Calculated properties

formula  symmetry  method  remark  net moment [μB/atom]
triclinic MnZn3PrN4  P-1  r2SCAN  4f moments left out  0.00
hexagonal TeSO  P-62m  r2SCAN+rVV10  -  0.00
Cs6WAs4  P-43m  r2SCAN  -  0.00
monoclinic Ge5Si3O16  C2  r2SCAN  -  0.00